Calculated properties

MoNbN2 [No. 156], Mo_{Nb}^{0} (site 2 of 2), 32-atom cell, from the pure elements
functional: r²SCAN
formation enthalpy: 1.1 eV

Sn2Pt2TiZr [No. 160], v_{Sn}^{0} (4-fold site), 24-atom cell, from the pure elements
functional: r²SCAN
formation enthalpy: 4.2 eV

Al2GaAs3 [No. 156], As_{Al}^{0} (site 2 of 2), 24-atom cell, from the pure elements
functional: PBEsol
formation enthalpy: 2.2 eV

BiSb5Te9 [No. 1], v_{Te}^{0} (site 6 of 9), 30-atom cell, from the pure elements
functional: r2SCAN+rVV10
remark: doubtful: it includes the strain energy of another functional's geometry
formation enthalpy: 1.7 eV

perovskite NiKF3, v_{Ni}^{0}, 40-atom cell, from the pure elements
functional: PBE
formation enthalpy: 2.5 eV

MnO [No. 166], Li_{i}^{0}, 28-atom cell, O-rich
functional: LAK
remark: doubtful: it includes the strain energy of another functional's geometry
formation enthalpy: 4.4 eV

2H-SiC [P63mc], neutral Si vacancy, 48-atom cell, C-rich
functional: PET-OMat-S (machine-learned potential)
formation enthalpy: 7.2 eV

Sc3In4GaBAl3N12 [No. 143], v_{In}^{0} (site 3 of 4), 24-atom cell, from the pure elements
functional: r2SCAN+rVV10
formation enthalpy: 6.2 eV

L21 AlRu2Nb, v_{Ru}^{0}, 32-atom cell, from the pure elements
functional: PBEsol
remark: doubtful: it includes the strain energy of another functional's geometry
formation enthalpy: 2.7 eV

AlBN2 [No. 156], v_{B}^{0} (site 2 of 2), under -2% of biaxial strain in the (0001) plane (on the ordered crystal's own axes), 32-atom cell, from the pure elements
functional: PET-OMat-S (machine-learned potential)
formation enthalpy: 6.8 eV

GeSiO4 [No. 20], Si_{Ge}^{0}, 24-atom cell, from the pure elements
functional: MACE-MPA-0+D3(BJ) (machine-learned potential)
formation enthalpy: -3.6 eV

MgPbSeTe [No. 160], Te_{Mg}^{0}, 28-atom cell, from the pure elements
functional: r2SCAN+rVV10
formation enthalpy: 3.4 eV